Simulation summary

delta-FeAl3Si2 (space group Pbcn, #60), Mn_Fe, substituted fraction x = 1/4 by SevenNet-0 (machine-learned potential) → energy of substitution 0.4 eV